Calculated properties

Formula	System	Functional	Remark	Zn 1s binding energy shift in the initial-state approximation, relative to the Zn mean in the pristine film [eV]	Zn 1s BE shift (initial state only, same atom, defective minus pristine) [eV]
a-InGaZnO₄ (low density, 5.53 g/cc)	Zn atom (bonded to 5 O; 3.97 Å from the defect) at interstitial H (charge -1; as H on metal; nearest metals In at 1.9 Å, In at 2.3 Å, Ga at 3.2 Å, In at 3.2 Å and In at 3.3 Å)	r2SCAN	not checked against measurements; a learned potential made the glass; usually not the lowest form at this charge; without the cell's charged background, about 0.2 eV higher per unit of positive charge; with the core hole its sign may differ	-0.24	-0.01